With r2SCAN, we obtain for CaTi₂S₄ (space group P2/m) a density of states within about 0.4 eV of the Fermi level of 0.541 states/eV per atom.
Measurements on AlN (P63mc) find an ionisation energy of 9.5 eV (air-exposed epitaxial film, unchanged after sputter and anneal, synchrotron ARUPS). With PBE, we obtain for the (112̄0) layered hexagonal aluminum nitride surface (9.9 Å thin film) an ionization potential of 4.8 eV.
Calculations on a 2D sheet of MgSn₃O₄ (space group Pmm2) (2L) with PBE+D2 yield a calculated smallest direct gap of 1.657 eV.
Calculations on a Ge_{Si}[0] center (site 1 of 6) in ordered Ge₀.₆₂₅Si₀.₃₇₅ (space group Cm) (supercell of 32 atoms) with PBE yield a mean outward shift of the defect site's first shell of neighbours of 0.039 Å and a largest shift of a host atom of 0.050 Å.
With LAK, we obtain for CoPd₃Si₈ (space group Pmmm) a density of states within about 0.4 eV of the Fermi level of 0.219 states/eV per atom.
Calculations on a N_{C} center (site 2 of 5) in Ta₂Si₃C₅ (space group Cm) (1 of 15 replaced) with PBE yield a lattice constant a of 5.508 Å, a lattice constant b of 3.180 Å, a lattice constant c of 13.77 Å, a mean distance from the doped site to its 4 nearest neighbours of 1.995 Å and a change in volume per atom of -0.738 %.
With PBEsol, we obtain for the (101̄0) TiCrC₂ surface (space group R3̄m) (5.1 Å thin film) (remark: doubtful) a work function of 4.2 eV.
With r²SCAN+D4, we obtain for a V_{In}[0] center (next to 2 As and 2 P) in In₄P₂AsSb (space group Amm2) (32 atoms per supercell, pure elements as reference) (remark: doubtful: it includes the strain energy of another functional's geometry) a formation energy of 4.1 eV.
Calculations on GaAl3N4 (space group Cm) with AM05 (remark: doubtful: it includes the strain energy of another functional's geometry) yield a formation energy of -1.3 eV per atom.
With vdW-DF-cx, we obtain for a 2D sheet of GeSb₂SeTe₃ (space group R3m) (layer number N = 1) (remark: doubtful) an ionization potential of 5.9 eV.
Calculations on a V_{O}[0] center (next to 4 Y) in pyrochlore Y₂Mn₂O₇ (supercell of 44 atoms) with PBEsol yield a mean outward shift of the defect site's first shell of neighbours of 0.015 Å and a largest shift of a host atom of 0.083 Å.
With HSE06, we obtain for the (112̄0) ordered Ge₀.₇₅Si₀.₂₅ surface (space group P3m1) (9.9 Å film with H-terminated surfaces) a calculated smallest direct gap of 2.086 eV.